Computed values

## BaYPd<sub>10</sub> (space group Pmmm)
r²SCAN results
resistivity–mean free path product along the worst axis: 21.7 ×10⁻¹⁶ Ω m²

## Ba2Pt4ZnGe3 (space group P-4m2)
r²SCAN results
resistivity–mean free path product along the worst axis: 26.0 ×10⁻¹⁶ Ω m²